Simulation summary

hybrid DFT (HSE06) gives Ge on Ga's site next to interstitial N in wurtzite GaN (space group P63mc) (charge +1, spin 1/2, about C1 symmetry, nucleus: Ga with 4 N at 1.91 to 1.94 Å, 2.64 Å from the atom with the most spin) (remark: the isotropic part lacks core polarization) an isotropic ⁶⁹Ga hyperfine coupling a of 84.4 MHz and an axial ⁶⁹Ga hyperfine coupling b (A∥ = a + 2b) of 13.3 MHz.